{"compound": "FeMnBiSrO6", "space_group": "R3, #146", "method": "r2SCAN+U", "ρ [g/cm3]": 7.15, "ΔE vs. competing phases [meV atom⁻¹]": 8}
{"compound": "Y3IrGa3", "space_group": "C2/m", "method": "r²SCAN", "ρ [g/cm3]": 7.23, "ΔE vs. competing phases [meV atom⁻¹]": 12, "atomization energy per atom [eV atom⁻¹]": 4.83, "D(E_F) [per eV per atom]": 0.39}
{"compound": "ordered In0.75Al0.25Sb", "space_group": "I-42m, #121", "method": "r2SCAN+rVV10", "ρ [g/cm3]": 5.38, "ΔE vs. competing phases [meV atom⁻¹]": 1, "atomization energy per atom [eV atom⁻¹]": 3.07}
{"compound": "ordered ZnSe0.2S0.8", "space_group": "I-4m2, #119", "method": "r2SCAN+rVV10", "ρ [g/cm3]": 4.45, "ΔE vs. competing phases [meV atom⁻¹]": 6, "atomization energy per atom [eV atom⁻¹]": 3.28}